PBEsol on rescaled r2SCAN geometries predicts that a P interstitial (P_{i}) in dititanium nitride (Ti2N) (P42/mnm) (P on the N site with the host atom pushed off it, p(P2) = 1 bar, assuming no compound formation) (remark: not checked against measurements; the lowest interstitial has a host atom off its site, which may take a high barrier to reach; in the undisturbed crystal it would dissolve less, bind to vacancies more strongly and perhaps move faster) has a log10 of the phosphorus solubility (atoms per host atom) at 800 °C of -2.6. RPBE on rescaled r2SCAN geometries gives a P interstitial (P_{i}) in titanium nitride (TiN) (Fm-3m) (P on the N site with the host atom pushed off it, p(P2) = 1 bar, assuming no compound formation) (remark: not checked against measurements; the small cell strains the interstitial, raising its energy) a log10 of the phosphorus solubility (atoms per host atom) at 100 °C of -101.0, a log10 of the phosphorus solubility (atoms per host atom) at 400 °C of -57.9 and a log10 of the phosphorus solubility (atoms per host atom) at 800 °C of -37.9.